First-principles data

We ran PBEsol on monoclinic (P21/c) Hf0.5Zr0.5O2 with Fe on 18.8% of the cation sites and compensating vacancies on 4.69% of the O sites (stress-free, one quasi-random Hf13Zr13Fe6O61 cell) (remark: not checked against measurements; the gap is narrow, which makes responses unsure; an electronic state is unsure) and found that its average ion-clamped dielectric constant ε∞ is 5.55.
We ran LDA on tetragonal (P42/nmc) HfO2 with Gd on 6.25% of the cation sites and compensating vacancies on 1.56% of the O sites (clamped to the polar phase's (111) plane at +2% biaxial strain, in its own lowest orientation, one quasi-random Hf30Gd2O63 cell) (remark: not checked against measurements; the tetragonal cell is distorted, and is tetragonal only on average) and found that its average ion-clamped dielectric constant ε∞ is 5.09.
We ran LDA on P42/nmc tetragonal ZrO2, Er on 6.25% of cation sites, compensating O vacancies on 1.56% of O sites (coherent with the (001) plane of the polar phase at -2% biaxial strain, in its own most stable orientation, one SQS supercell (Zr30Er2O63)) (remark: not checked against measurements) and found that its average ion-clamped dielectric constant ε∞ is 5.52.
We ran r2SCAN+rVV10 on polar orthorhombic (Pca21) ZrO2 with Dy on 18.8% of the cation sites and compensating vacancies on 4.69% of the O sites (stress-free, one quasi-random Zr26Dy6O61 cell) (remark: not checked against measurements; the polar phase is strongly distorted; a more distorted form of the stress-free polar phase is lower) and found that its average ion-clamped dielectric constant ε∞ is 4.83.
We ran r2SCAN+rVV10 on P42/nmc tetragonal Hf0.5Zr0.5O2, Be on 6.25% of cation sites, compensating O vacancies on 3.12% of O sites (cell and ions relaxed to zero stress, single Hf15Zr15Be2O62 SQS cell) (remark: not checked against measurements) and found that its average ion-clamped dielectric constant ε∞ is 4.77.
We ran r2SCAN+rVV10 on Y:ZrO2, tetragonal P42/nmc, 6.25% cation-site substitution with 1.56% compensating and 1.56% additional uncompensated O-site vacancies (cell and ions relaxed to zero stress, single Zr30Y2O62 SQS cell) (remark: not checked against measurements) and found that its average ion-clamped dielectric constant ε∞ is 5.25.
When (La, Nb)-codoped t-ZrO2 (P42/nmc) with dopants on 6.25% and 6.25% of cation sites, respectively (cell and ions relaxed to zero stress, single Zr28La2Nb2O64 SQS cell) is calculated with PBEsol (remark: not checked against measurements), the average ion-clamped dielectric constant ε∞ is 5.61.
When monoclinic (P21/c) HfO2 with Sc on 12.5% of the cation sites and F on 6.25% of the anion sites (stress-free, one quasi-random Hf28Sc4O60F4 cell) is calculated with HSE06 (remark: not checked against measurements), the average ion-clamped dielectric constant ε∞ is 4.14.
When P42/nmc tetragonal Hf0.5Zr0.5O2 containing 6.25% titanium on the metal sites (coherent with the (001) plane of the polar phase at -2% biaxial strain, in its own most stable orientation, one SQS supercell (Hf15Zr15Ti2O64)) is calculated with PBEsol (remark: not checked against measurements), the average ion-clamped dielectric constant ε∞ is 5.50.
When P42/nmc tetragonal HfO2, Be on 6.25% of cation sites, compensating O vacancies on 3.12% of O sites (cell and ions relaxed to zero stress, single Hf30Be2O62 SQS cell) is calculated with r²SCAN (remark: not checked against measurements; the tetragonal cell is distorted, and is tetragonal only on average), the average ion-clamped dielectric constant ε∞ is 4.57.
When Zr-substituted HfO2 (monoclinic, P21/c) with a Zr cation fraction of 50% (cell and ions relaxed to zero stress, single Hf16Zr16O64 SQS cell) is calculated with r²SCAN (remark: not checked against measurements), the average ion-clamped dielectric constant ε∞ is 4.70.
When Al-doped polar orthorhombic HfO2 (Pca2₁) with Al on 18.8% of cation sites and charge-compensating vacancies on 4.69% of O sites (cell and ions relaxed to zero stress, single Hf26Al6O61 SQS cell) is calculated with r²SCAN (remark: not checked against measurements; the polar phase is strongly distorted; the cell is held, and may deform if free), the average ion-clamped dielectric constant ε∞ is 4.38.